With MACE-MPA-0+D3(BJ) (machine-learned potential), we obtain for a (10-11)-oriented surface of ilmenite CdTiO3 (R-3) (8.7 Å thin film) a surface energy of 1.28 J/m2.
Calculations on a (11-20)-oriented surface of Cd2HgS2Se (P3m1) (8.6 Å thin film) with Stillinger-Weber (force field) yield a surface energy of 0.78 J/m2.
With DFT-PBEsol, we obtain for a (001)-oriented surface of NaHS (P2_1/m) (11.6 Å thin film) a surface energy of 0.20 J/m2.
With PBEsol+D3, we obtain for a (010)-oriented surface of In2Al2PAs3 (Cm) (6.1 Å thin film) (remark: doubtful: it includes the strain energy of another functional's geometry) a surface energy of 0.88 J/m2.
With SevenNet-0 (machine-learned potential), we obtain for a (100)-oriented surface of LaRhSi3 (I4mm) (12.7 Å thin film) a surface energy of 0.94 J/m2.
With MACE-MPA-0 (machine-learned potential), we obtain for a (001)-oriented surface of FeTi2S2Se2 (C2/m) (5.2 Å thin film) a surface energy of 0.98 J/m2.
With rigid-ion Morse (force field), we obtain for a (100)-oriented surface of Sc2O3 (C2/m) (16.9 Å thin film) a surface energy of 1.71 J/m2.
With DFT-PBEsol, we obtain for a (010)-oriented surface of MgGeAs2 (Pna2_1) (8.4 Å thin film) a surface energy of 0.53 J/m2.
Calculations on a (100)-oriented surface of CdZn4STe4 (Imm2) (4.3 Å thin film) with PET-MAD-S 1.6 (machine-learned potential) yield a surface energy of 0.29 J/m2.
Calculations on a (11-20)-oriented surface of CdSnP2 (R3m) (8.3 Å thin film) with vdW-DF-C09 (remark: doubtful: it includes the strain energy of another functional's geometry) yield a surface energy of 0.71 J/m2.
Calculations on the (10-10) surface of wurtzite MgSe (P63mc) (11.0 Å film) with DFT-PBEsol yield a surface energy of 0.46 J/m2.
Calculations on a (10-10)-oriented surface of ordered Al0.5Ga0.5N (R-3m) (4.3 Å thin film) with DFT-PBEsol (remark: doubtful: it includes the strain energy of another functional's geometry) yield a surface energy of 3.05 J/m2.
With PW91, we obtain for the (010) surface of Ga3As2Sb (Imm2) (12.3 Å film) (remark: doubtful: it includes the strain energy of another functional's geometry) a surface energy of 0.58 J/m2.
Calculations on a (10-10)-oriented surface of CoCu (P-3m1) (8.7 Å thin film) with MACE-MPA-0 (machine-learned potential) yield a surface energy of 1.78 J/m2.
Calculations on a (10-10)-oriented surface of ordered Mg0.5Zn0.5O (R-3m) (3.5 Å thin film) with SevenNet-l3i5 (machine-learned potential) yield a surface energy of 1.39 J/m2.
Calculations on a (100)-oriented surface of Y2AlSnGe2 (C2/m) (15.6 Å thin film) with DFT-PBE yield a surface energy of 1.05 J/m2.
Calculations on the (010) surface of TaNbAsP (Imm2) (10.2 Å film) with PET-OMat-S (machine-learned potential) yield a surface energy of 2.40 J/m2.
Calculations on the (010) surface of Pd4Ni2Si3 (Amm2) (5.3 Å film) with DFT-PBEsol yield a surface energy of 2.15 J/m2.
With DFT-PBE, we obtain for a (001)-oriented surface of trirutile Fe2TeO6 (4.5 Å thin film) (remark: not the ground state) a surface energy of 1.07 J/m2.
With DFT-PBEsol, we obtain for a (11-20)-oriented surface of InBAs2 (R3m) (3.8 Å thin film) a surface energy of 0.24 J/m2.
With DFT-r2SCAN, we obtain for a (10-10)-oriented surface of TiCrAlC (P-3m1) (12.8 Å thin film) (remark: doubtful: it includes the strain energy of another functional's geometry) a surface energy of 2.93 J/m2.
With MACE-MPA-0+D3(BJ) (machine-learned potential), we obtain for the (100) surface of BaZrO3 (I4/mcm) (11.9 Å film) a surface energy of 1.35 J/m2.
Calculations on the (110) surface of thortveitite-type Mg2As2O7 (C2/m) (5.2 Å film) with DFT-PBE yield a surface energy of 0.52 J/m2.
With TPSS, we obtain for a (110)-oriented surface of zinc blende AlP (F-43m) (17.4 Å thin film) (remark: doubtful: it includes the strain energy of another functional's geometry) a surface energy of 0.92 J/m2.